First-principles data

Ba2BiAlS5 (Pnma) / r²SCAN+rVV10 / crystallographic density D$_{x}$ 4.61 g/cc / signed distance to the hull of all other phases (positive above) -21 meV atom⁻¹ / cohesive energy per atom 4.57 eV/atom
cubic TaIrSi (tantalum iridium silicide) (F$\bar{4}$3m, No. 216) / r²SCAN / crystallographic density D$_{x}$ 12.88 g/cc / cohesive energy per atom 7.39 eV/atom
trigonal Zn$_{2}$NiAl$_{2}$F$_{14}$ (zinc nickel aluminum fluoride) (P$\bar{3}$, No. 147) / r²SCAN+rVV10 / crystallographic density D$_{x}$ 3.62 g/cc / signed distance to the hull of all other phases (positive above) 116 meV atom⁻¹ / cohesive energy per atom 4.30 eV/atom
MgFe2O4 (R-3m) / r²SCAN+U+rVV10 / crystallographic density D$_{x}$ 4.26 g/cc [experiment: MgFe2O4 (magnesioferrite, Fd-3m): density 4.51 g/cm³ (X-ray density, X-ray cell)]
cubic Y-Ru-Zn compound YRu$_{2}$Zn$_{20}$ (Fd$\bar{3}$m, No. 227) / r²SCAN / crystallographic density D$_{x}$ 7.64 g/cc / signed distance to the hull of all other phases (positive above) 8 meV atom⁻¹ / cohesive energy per atom 2.21 eV/atom / total density of states (TDOS) at E$_{F}$ 0.30 per eV per atom
monoclinic Ti$_{3}$Nb$_{2}$WO$_{14}$ (titanium niobium tungsten oxide) (P2$_{1}$/m, No. 11) / r²SCAN+rVV10 / crystallographic density D$_{x}$ 4.97 g/cc / signed distance to the hull of all other phases (positive above) 37 meV atom⁻¹ / cohesive energy per atom 6.81 eV/atom
Mg2Cu3Ga (P4132) / r²SCAN / crystallographic density D$_{x}$ 5.89 g/cc / signed distance to the hull of all other phases (positive above) -59 meV atom⁻¹ / cohesive energy per atom 3.22 eV/atom / total density of states (TDOS) at E$_{F}$ 0.27 per eV per atom
orthorhombic Hf-Rh-Zn compound HfRh$_{4}$Zn$_{2}$ (Cmmm, No. 65) / r²SCAN / crystallographic density D$_{x}$ 11.86 g/cc / signed distance to the hull of all other phases (positive above) 122 meV atom⁻¹ / cohesive energy per atom 5.01 eV/atom / total density of states (TDOS) at E$_{F}$ 0.56 per eV per atom
tetragonal RbTlAt$_{4}$ (I4mm, No. 107) / r²SCAN+rVV10 / crystallographic density D$_{x}$ 6.57 g/cc / signed distance to the hull of all other phases (positive above) 36 meV atom⁻¹
Cu2ZnGeO4 (P2/c) / r²SCAN / crystallographic density D$_{x}$ 6.19 g/cc / signed distance to the hull of all other phases (positive above) 20 meV atom⁻¹ / cohesive energy per atom 4.34 eV/atom
Li2Mo2O7 (P-1) / r²SCAN+U+rVV10 / crystallographic density D$_{x}$ 3.98 g/cc / signed distance to the hull of all other phases (positive above) -2 meV atom⁻¹
tetragonal TaMo$_{13}$As (tantalum molybdenum arsenide) (P4/nmm, No. 129) / r²SCAN / crystallographic density D$_{x}$ 10.49 g/cc / signed distance to the hull of all other phases (positive above) 45 meV atom⁻¹ / cohesive energy per atom 5.64 eV/atom / total density of states (TDOS) at E$_{F}$ 0.47 per eV per atom
tetragonal NaBa$_{4}$Lu$_{2}$ScH$_{6}$O$_{6}$ (P4nc, No. 104) / r²SCAN / crystallographic density D$_{x}$ 5.65 g/cc / signed distance to the hull of all other phases (positive above) 33 meV atom⁻¹ / cohesive energy per atom 4.79 eV/atom
tetragonal Lu-Ru-Al compound Lu$_{2}$RuAl (P4/mmm, No. 123) / r²SCAN / crystallographic density D$_{x}$ 9.92 g/cc / signed distance to the hull of all other phases (positive above) 28 meV atom⁻¹ / cohesive energy per atom 5.17 eV/atom / total density of states (TDOS) at E$_{F}$ 0.36 per eV per atom
orthorhombic ZnAu$_{2}$O$_{4}$ (zinc gold oxide) (Fddd, No. 70) / r²SCAN / crystallographic density D$_{x}$ 9.08 g/cc / cohesive energy per atom 3.31 eV/atom
Pb2SiO5 (C2/c) / r²SCAN / crystallographic density D$_{x}$ 7.75 g/cc / signed distance to the hull of all other phases (positive above) 44 meV atom⁻¹ / cohesive energy per atom 4.86 eV/atom
monoclinic Bi$_{5}$NiPd$_{10}$Te$_{7}$ (bismuth nickel palladium telluride) (Cm, No. 8) / r²SCAN / crystallographic density D$_{x}$ 9.82 g/cc / signed distance to the hull of all other phases (positive above) 26 meV atom⁻¹ / cohesive energy per atom 3.49 eV/atom / total density of states (TDOS) at E$_{F}$ 0.42 per eV per atom
Ti2CoAl2Si (Cmcm) / r²SCAN / crystallographic density D$_{x}$ 4.66 g/cc / signed distance to the hull of all other phases (positive above) 81 meV atom⁻¹ / cohesive energy per atom 4.88 eV/atom / total density of states (TDOS) at E$_{F}$ 0.40 per eV per atom
LiV3O4 (Pm-3m) / r²SCAN / crystallographic density D$_{x}$ 5.09 g/cc / signed distance to the hull of all other phases (positive above) 41 meV atom⁻¹ / cohesive energy per atom 5.76 eV/atom / total density of states (TDOS) at E$_{F}$ 0.53 per eV per atom
monoclinic ordered Hg$_{0.25}$Zn$_{0.75}$GaAsTe (Pm, No. 6) / r²SCAN+rVV10 / crystallographic density D$_{x}$ 5.97 g/cc / signed distance to the hull of all other phases (positive above) 44 meV atom⁻¹ / cohesive energy per atom 2.91 eV/atom
rhombohedral Mg-Pt-Zn compound Mg$_{24}$Pt$_{16}$Zn$_{9}$ (R3m, No. 160) / r²SCAN / crystallographic density D$_{x}$ 8.54 g/cc / signed distance to the hull of all other phases (positive above) 38 meV atom⁻¹ / cohesive energy per atom 3.63 eV/atom / total density of states (TDOS) at E$_{F}$ 0.34 per eV per atom
tetragonal NiNb$_{2}$O$_{6}$ (nickel niobate) (P4$_{2}$/mnm, No. 136) / r²SCAN+U+rVV10 / crystallographic density D$_{x}$ 5.59 g/cc / signed distance to the hull of all other phases (positive above) 32 meV atom⁻¹
tetragonal CaMgCd$_{2}$Te$_{4}$ (calcium magnesium cadmium telluride) (I$\bar{4}$, No. 82) / r²SCAN / crystallographic density D$_{x}$ 4.48 g/cc / cohesive energy per atom 2.81 eV/atom
BaCu9Al4 (I4/mcm) / r²SCAN / crystallographic density D$_{x}$ 6.54 g/cc / signed distance to the hull of all other phases (positive above) -3 meV atom⁻¹ / cohesive energy per atom 3.90 eV/atom / total density of states (TDOS) at E$_{F}$ 0.43 per eV per atom